DFT results

| formula | space group | case | functional | remark | result |
|---|---|---|---|---|---|
| Sc2Pd2Sn | R-3m | (0001) surface, 4.9 Å film | rMS-RPBEl | - | density of states within about 0.2 eV of the Fermi energy 0.809 states/eV per atom |
| Ca2NiCuSn4 | Amm2 | (010) surface, 10.9 Å film | PBEsol | - | density of states within about 0.2 eV of the Fermi energy 0.477 states/eV per atom |
| ZrRh8Sb2 | Immm, orthorhombic | (001) surface plane, 12.1 Å film | SG4 | - | density of states within about 0.2 eV of the Fermi energy 1.082 states/eV per atom |
| OsAl | Pm-3m, cubic | - | HSE06 | - | density of states within about 0.2 eV of the Fermi energy 0.560 states/eV per atom; average Fermi velocity 8.009 10⁵ m/s |
| La2Pd2Ge | P4/mbm, tetragonal | (100) surface plane, 11.3 Å film | PBEsol | doubtful | density of states within about 0.2 eV of the Fermi energy 0.545 states/eV per atom |
| Sc5Ni4Zn | P4/mmm, tetragonal | - | EV93 | - | density of states within about 0.2 eV of the Fermi energy 0.720 states/eV per atom |
| Pd2Bi | Cmc21, orthorhombic | (010) surface plane, 18.2 Å film | r²SCAN+SOC | - | density of states within about 0.2 eV of the Fermi energy 0.418 states/eV per atom |
| LaZn3Si | I4mm, tetragonal | (100) surface plane, 6.2 Å film | r2SCAN | - | density of states within about 0.2 eV of the Fermi energy 0.440 states/eV per atom |
| Ti2V2C3N | R-3m, rhombohedral | (11-20) surface plane, 5.9 Å film | r2SCAN | - | density of states within about 0.2 eV of the Fermi energy 0.518 states/eV per atom |
| ZrIr6Al5 | Cmmm, orthorhombic | (010) surface plane, 18.8 Å film | PBEsol | - | density of states within about 0.2 eV of the Fermi energy 0.435 states/eV per atom |
| Ba3As | R-3m, rhombohedral | (11-20) surface plane, 6.9 Å film | PBEsol | - | density of states within about 0.2 eV of the Fermi energy 1.158 states/eV per atom |
| MgNi6Ge6 | P6/mmm, hexagonal | (10-11) surface plane, 11.4 Å film | PBEsol | - | density of states within about 0.2 eV of the Fermi energy 0.502 states/eV per atom |